{"formula": "splitting of chemisorbed AlH(CH3)I into adsorbed Al(CH3)I and a hydrogen adatom on Al-terminated Al3Ti(110)", "xc": "rev-vdW-DF2", "remark": "this method puts whole depositions too far uphill", "energy change of the surface reaction, each species adsorbed on its own [eV]": -0.01}
{"formula": "SiHCl2(ads) → SiHCl(ads) + Cl(ads) on Si-terminated IrSi(011) (axes b < a < c)", "xc": "r2SCAN+rVV10//rev-vdW-DF2", "remark": "not checked against measurements", "energy change of the surface reaction, each species adsorbed on its own [eV]": -0.44}
{"formula": "surface reaction SiClOCH(CH2N(CH3)2)(CH3)(ads) → dmap(ads) + SiCl(ads) on Ni/Si-terminated NiSi(111)", "case": "dmap: 1-dimethylamino-2-propoxide", "xc": "optB88-vdW//rev-vdW-DF2", "remark": "not checked against measurements", "energy change of the surface reaction, each species adsorbed on its own [eV]": -0.45}
{"formula": "*CHCHCCH + *O → *CHCCHC + *OH on Ru(10-15)", "xc": "r2SCAN+rVV10//rev-vdW-DF2", "remark": "not checked against measurements", "energy change of the surface reaction, each species adsorbed on its own [eV]": 0.20}
{"formula": "reaction Al(N(CH3)2)2Cl* → Al(N(CH3)2)Cl* + N(CH3)2* on Al-terminated θ-CuAl2(001)", "xc": "rev-vdW-DF2", "remark": "this method puts whole depositions too far uphill", "energy change of the surface reaction, each species adsorbed on its own [eV]": 0.28}
{"formula": "AlCl2(ads) → AlCl(ads) + Cl(ads) on the Ir(111) surface", "xc": "optB88-vdW//rev-vdW-DF2", "remark": "this method puts whole depositions too far uphill", "energy change of the surface reaction, each species adsorbed on its own [eV]": 0.14}
{"formula": "Si0.5Ge0.5(100) 2×1 with a single F bonded to each dimer atom", "case": "etch step (*Si)2(*SiF)GeF + F(g) → (*Si)2GeF2 + *SiF• (F• breaking the Ge-Si dimer bond, from the Ge side), at a site where one Ge atom starts bonded to F at 1.74, Si at 2.40, Si at 2.41, Si at 2.46 Å, 1.22 nm² cell", "xc": "rev-vdW-DF2//r2SCAN+rVV10", "remark": "not checked against measurements; one random arrangement of the alloy", "ΔE_rxn (separated reactants → product) [eV]": -3.34}
{"formula": "non-crystalline HfO2 with 6.7 surface OH groups per square nanometer", "case": "reaction O-[C4H12NSi]* + HfCp2Cl2 → O-Hf(C5H5)2Cl* + [C4H12NSi]Cl (HfCp2Cl2 = dichlorobis(cyclopentadienyl)hafnium) at a full inhibitor layer of bis(dimethylamino)dimethylsilane (bound by SiMe2(NMe2)2 + H* → SiC4H12N* + C2H7N; 1.7 per nm²), less one molecule per cell,, 1.19 nm² cell", "xc": "ωB97M-V//r2SCAN+rVV10", "remark": "not checked against measurements; one patch of a glass that a learned potential made", "final-state energy with products adsorbed, relative to reactants at infinite separation [eV]": 0.56, "overall reaction energy, separated reactants to separated products [eV]": 0.74}
{"formula": "amorphous SiBCN with 8% H (modelled as Si28B24N54C8H10)", "case": "reaction B-N + H2 → B-H + H-N of one molecule with one B-N bond, mean over 3 typical bonds", "xc": "r2SCAN on r2SCAN+rVV10 geometries", "remark": "the same calculation in r2SCAN+rVV10 missed its lab check on reaction energies; the glass is a bond-switching model; this glass's gap and easiest reactions may be those of defects; at some sites the attacked bond doesn't fully break", "reaction energy ΔE referenced to the isolated molecule and the bare glass, negative if favorable [eV]": 0.30}
{"formula": "non-crystalline Al2O3 with 7.2 surface OH groups per square nanometer", "case": "reaction Hf(NEtMe)4 → Hf(NEtMe)3* + NEtMe* (Hf(NEtMe)4 = tetrakis(ethylmethylamido)hafnium), 2.22 nm² cell", "xc": "ωB97M-V//r2SCAN+rVV10", "remark": "not checked against measurements; one patch of a glass that a learned potential made; the slab has a lower form", "reaction energy before product desorption, relative to the separated reactants, with the surface annealed [eV]": -1.41}
{"formula": "clean Mo(110) surface", "case": "reaction MoO2Cl2 → MoO2Cl* + Cl* at a full inhibitor layer of hexafluoroacetylacetone (enol) (bound by Hhfac → C5HO2F6* + ½ H2; 2.6 per nm²), 1.54 nm² cell", "xc": "optB88-vdW//r2SCAN+rVV10", "remark": "not checked against measurements; other bonds change too", "final-state energy with products adsorbed, relative to reactants at infinite separation [eV]": -2.10}
{"formula": "clean W(110) surface", "case": "reaction MoCp2H2 → MoH(C5H5)2* + H* (MoCp2H2 = bis(cyclopentadienyl)dihydridomolybdenum) at a full inhibitor layer of (dimethylamino)trimethylsilane (bound by SiMe3(NMe2) → SiC5H14N* + ½ H2; 2.0 per nm²), less one molecule per cell,, 1.48 nm² cell", "xc": "optB88-vdW//r2SCAN+rVV10", "remark": "not checked against measurements", "final-state energy with products adsorbed, relative to reactants at infinite separation [eV]": -3.48}
{"formula": "surface reaction Al(CH3)3_ads → Al(CH3)2_ads + CH3_ads over Cu(111)", "xc": "rev-vdW-DF2", "remark": "this method puts whole depositions too far uphill", "energy change of the surface reaction, each species adsorbed on its own [eV]": 0.06}
{"formula": "amorphous Si3N4 with 4.3 NH2 and 4.3 NH per nm²", "case": "etch step (*N)SiF3 + HCl(g) → *NH + SiClF3(g) (HCl breaking the last Si-N back bond; once the site has reacted with 2 HF), at the Si that starts bonded to F at 1.58, F at 1.58, F at 1.58 and N at 1.67 Å, whose 1.67 Å bond breaks, 1.16 nm² cell", "xc": "HSE06-D3(BJ)//r2SCAN+rVV10", "remark": "not checked against measurements; its edge-sharing tetrahedra may be unusually reactive; one patch of a glass that a learned potential made; one site of one small amorphous model; the surface is metastable, as it has a lower form", "overall reaction energy (isolated reactants to isolated products) [eV]": 0.51, "ΔE (separated reactants → adsorbed products) [eV]": 0.12, "E_des of the gaseous product [eV]": 0.40}
{"formula": "a-SiOCN (11 at.% H, Si40O40N18C10H14 supercell)", "case": "reaction Si-N + H2 → Si-H + H-N of one molecule with one Si-N bond, at one 1.73 Å bond picked as typical, with the attacked Si bonded to 2 O, 1 N and 1 C, and the leaving N to 3 Si at angles of 116° and 118° to the bond", "xc": "r2SCAN on r2SCAN+rVV10 geometries", "remark": "the same calculation in r2SCAN+rVV10 missed its lab check on reaction energies; the glass is a bond-switching model; the attacked bond doesn't fully break", "reaction energy ΔE referenced to the isolated molecule and the bare glass, negative if favorable [eV]": 1.83}
{"formula": "the reaction Al(Me-amd)Cl2* → Al(Me-amd)Cl* + Cl* on Al/Rh-terminated RhAl(110)", "case": "Me-amd: N,N'-dimethylacetamidinate", "xc": "r2SCAN+rVV10//rev-vdW-DF2", "remark": "this method puts whole depositions too far uphill", "energy change of the surface reaction, each species adsorbed on its own [eV]": -0.11}
{"formula": "reaction chain-C6* → CCCCC* + C* on Al/Ir-terminated IrAl(110)", "case": "chain-C6: a chain of bare carbon atoms", "xc": "r2SCAN+rVV10//rev-vdW-DF2", "remark": "not checked against measurements", "energy change of the surface reaction, each species adsorbed on its own [eV]": 0.58}
{"formula": "non-crystalline Ta2O5 with 4.7 surface OH groups per square nanometer", "case": "reaction [C5H7O2]* + Hf(NMe2)4 → NMe2* + [C5H7O2]Hf(NMe2)3* (Hf(NMe2)4 = tetrakis(dimethylamido)hafnium) at a full inhibitor layer of acetylacetone (enol) (bound by Hacac + OH* → C5H7O2* + H2O; 3.1 per nm²), less one molecule per cell,, 1.27 nm² cell", "xc": "rev-vdW-DF2//r2SCAN+rVV10", "remark": "not checked against measurements; one patch of a glass that a learned potential made; other bonds change too; the slab has a lower form", "final-state energy with products adsorbed, relative to reactants at infinite separation [eV]": -1.71}
{"formula": "Ni(TMEDA)Cl2* conversion to Ni(TMEDA)Cl* by reaction with AlCl3* (by-product AlCl4*) on the Al/Ni-terminated NiAl(110) slab", "case": "tmeda: tetramethylethylenediamine", "xc": "RPBE//rev-vdW-DF2", "remark": "this method puts whole depositions too far uphill", "energy change of the surface reaction, each species adsorbed on its own [eV]": -0.41}
{"formula": "reaction TaH3(Cp)* → TaH3* + (Cp)* on Si-terminated TaSi2(10-12)", "xc": "optB88-vdW//rev-vdW-DF2", "remark": "this method puts whole depositions too far uphill; the surface itself rearranges", "energy change of the surface reaction, each species adsorbed on its own [eV]": 1.39}
{"formula": "reaction Ti(CH3CH(CH3)O)2* → Ti(CH3CH(CH3)O)(CH3C(CH3)O)* + H* on N/Ti-terminated TiN(100)", "xc": "RPBE//rev-vdW-DF2", "remark": "this method puts whole depositions too far uphill", "energy change of the surface reaction, each species adsorbed on its own [eV]": 1.38}
{"formula": "otherwise hydrogen-covered silicon (001)-(2×1) surface with SB steps in the nonrebonded configuration", "case": "reaction Si2H5* + H* → SiH2* + SiH4(g) (elimination from an adsorbed fragment; the group's SiH3 leaves with the other site's H) at two neighbouring atoms of a step's edge (Si-Si2H5 and Si-H), 4.73 nm² cell", "xc": "rev-vdW-DF2//r2SCAN+rVV10", "remark": "not checked against measurements", "reaction energy to the separated products [eV]": 1.09, "reaction energy ΔE before by-product desorption, products adsorbed [eV]": 2.25}
{"formula": "the reaction AlH(N(CH3)2)2* → AlH(N(CH3)2)* + N(CH3)2* on Al-terminated γ-TiAl(110)", "xc": "rev-vdW-DF2", "remark": "this method puts whole depositions too far uphill", "energy change of the surface reaction, each species adsorbed on its own [eV]": 0.33}
{"formula": "methylated amorphous SiO2 (a model of SiOCH), with 2.8 Si-CH3 and 1.4 OH per nm²", "case": "reaction O-H* + HfCp2Me2 → O-Hf(C5H5)Me2* + CpH (HfCp2Me2 = bis(cyclopentadienyl)dimethylhafnium), 1.45 nm² cell", "xc": "rev-vdW-DF2//r2SCAN+rVV10", "remark": "not checked against measurements; one patch of a glass that a learned potential made; the slab may have a lower form", "final-state energy with products adsorbed, relative to reactants at infinite separation [eV]": -0.80, "overall reaction energy, separated reactants to separated products [eV]": -0.40, "gaseous product desorption energy [eV]": 0.39}
{"formula": "reaction Co(EtCp)2* + O* → Co(cyclo[C(CHCH3)CHCHCHCH])(EtCp)* + OH* on Co(0001)", "xc": "optB88-vdW//rev-vdW-DF2", "remark": "this method puts whole depositions too far uphill", "energy change of the surface reaction, each species adsorbed on its own [eV]": -0.19}
{"formula": "reaction Co(CH3C(O)CHC(CH2)O)(acac)2* → Co(acac)2* + CH3C(O)CHC(CH2)O* on Si-terminated CoSi2(111)", "case": "acac: acetylacetonate", "xc": "RPBE//rev-vdW-DF2", "remark": "this method puts whole depositions too far uphill", "energy change of the surface reaction, each species adsorbed on its own [eV]": -0.74}
{"formula": "hydroxylated monoclinic ZrO2(-111), with 4.5 bridging OH per nm², carrying the product of O-H* + Ru(EtCp)2 → O-Ru(EtCp)* + EtCpH", "case": "reaction Ru(EtCp)* + H2 → RuH* + EtCpH, 1.33 nm² cell", "xc": "HSE06-D3(BJ)//r2SCAN+rVV10", "remark": "not checked against measurements; the precursor's own reaction is doubtful", "final-state energy with products adsorbed, relative to reactants at infinite separation [eV]": -0.20, "overall reaction energy, separated reactants to separated products [eV]": 2.67, "gaseous product desorption energy [eV]": 2.87}
{"formula": "clean Si(001)-2×1, with its top layer of Ge", "case": "reaction Ga (second layer) + Ge (top layer) → Ga (top layer) + Ge (second layer) (direct exchange between the top two layers; the two bonded atoms swap places directly, with no adatom or vacancy to help), 2.36 nm² cell", "xc": "RPBE//r2SCAN+rVV10", "remark": "not checked against measurements", "energy change of the reaction [eV]": -0.73, "reaction energy for forming the product at the most favourable site found [eV]": -0.46}
{"formula": "otherwise clean Ge(001)-(2×1) surface", "case": "reaction Br* + H* → HBr(g) (recombinative desorption) at neighbouring atoms of two dimers in one row (Ge-Br and Ge-H), 2.56 nm² cell", "xc": "r2SCAN+rVV10", "remark": "not checked against measurements", "reaction energy to the separated products [eV]": 1.97}
{"formula": "amorphous WO3 slab with a surface OH density of 4.1 per nm², modeling the native oxide on tungsten", "case": "reaction Ru(cymene)(chd) → Ru(cymene)* + chd (Ru(cymene)(chd) = (1,3-cyclohexadiene)(p-cymene)ruthenium), 1.46 nm² cell", "xc": "HSE06-D3(BJ)//r2SCAN+rVV10", "remark": "not checked against measurements; its electronic state is in doubt; one patch of a glass that a learned potential made", "overall reaction energy, separated reactants to separated products [eV]": 0.46}
{"formula": "splitting of surface-bound SiHI2 into surface-bound SiHI and one iodine adatom on the molybdenum/silicon-terminated (110) face of tetragonal MoSi2", "xc": "RPBE//rev-vdW-DF2", "remark": "not checked against measurements", "energy change of the surface reaction, each species adsorbed on its own [eV]": 0.08}
{"formula": "detachment of the N,N'-dimethylacetamidinate ligand from Al(Me-amd)Cl* to form AlCl* + Me-amd* on Al3Sc(111) with a mixed Al–Sc top layer", "case": "Me-amd: N,N'-dimethylacetamidinate", "xc": "optB88-vdW//rev-vdW-DF2", "remark": "this method puts whole depositions too far uphill", "energy change of the surface reaction, each species adsorbed on its own [eV]": 0.20}